Computed values

H2S adsorbed on bare Ta(110) (coverage 0.81 per nm², intact) was studied in r2SCAN+rVV10 (remark: at best metastable, as a reacted form is lower in r2SCAN+rVV10), where its shortest bond from adsorbate S to surface Ta equals 2.52 Å and its largest change in S-H bond length on adsorption equals 0.022 Å.